First-principles data

Crystal & Space group & System & Theory & Remark & net magnetization [μ_B/atom] \\
\hline
tetragonal MnFe4Co2Pd & P4/mmm, tetragonal & - & GGA-PBEsol & - & 2.12 \\
hexagonal GdAgIn & P-62m, hexagonal & - & GGA-PBEsol & - & 2.39 \\
trigonal Na2LiFeH6 & P-3m1, trigonal & - & MN15-L & - & 0.10 \\
Mn2FeCo4Ni5 & Pmm2 & - & r2SCAN meta-GGA & - & 1.66 \\
rhombohedral CoAgCu3 & R3m, rhombohedral & -2% (0001) biaxial strain & BEEF-vdW & - & 0.33 \\
TiVO4 & I-4m2 & - & GGA-PBEsol & - & 0.16 \\
TlAgMnSnBr6 & R3 & - & GGA-PBEsol & - & 0.50 \\
monoclinic Na2AuCoO4 & Pm, monoclinic & +1% (100) biaxial strain & r2SCAN meta-GGA & - & 0.00 \\
tetragonal UAuAs2 & P4/nmm, tetragonal & - & PBEsol+SOC & doubtful & 0.37 \\
UPdSb2 & P4/nmm & - & HSE12s & - & 0.00 \\
Ag2CoSnS4 & I-4 & -1% biaxial strain in the (001) plane & r2SCAN+rVV10 & - & 0.00 \\
cubic CrFeSi2 & Fm-3m, cubic & - & GGA-PBEsol & - & 0.35 \\
monoclinic MnNi2 & C2/m, monoclinic & [010] axis strained uniaxially by +0.75% & GGA-PBEsol & - & 0.00 \\
orthorhombic PdCrO4 & Cmmm, orthorhombic & collinear up-up-down state & r2SCAN meta-GGA & - & 0.11 \\
MnPt3Ni4 & P4/mmm & -1% biaxial strain in the (001) plane & DFT-LDA & not the ground state & 0.29 \\
rhombohedral Ta2VFe3 & R-3m, rhombohedral & moments aligned in the same direction & HISS & - & 1.12 \\
MnSn2 & I4/mcm & - & GGA-PBEsol & - & 0.69 \\
tetragonal NbMnPt4Al2 & P4/mmm, tetragonal & lattice fixed to that of CrMnPt4Al2 & GGA-PBEsol & - & 0.00 \\
tetragonal Ba2YFe3O8 & P4/mmm, tetragonal & -2.25% equibiaxial strain in (100), other strain components zero & HSE06 hybrid DFT & - & 1.05 \\
orthorhombic KUCuS3 & Cmcm, orthorhombic & [001] axis strained uniaxially by +1% & PBEsol+SOC & - & 0.28 \\
Sc2FeVO6 & R3 & -2.4% biaxial strain in the (0001) plane & GGA-PBEsol & doubtful & 0.30 \\
tetragonal Mn4Co3Fe & P4/mmm, tetragonal & - & r2SCAN meta-GGA & doubtful & 1.89 \\
CoNi2Li & P4/mmm & - & MS2 & - & 0.74 \\
orthorhombic CaMgV4O10 & Amm2, orthorhombic & - & r2SCAN meta-GGA & - & 0.25 \\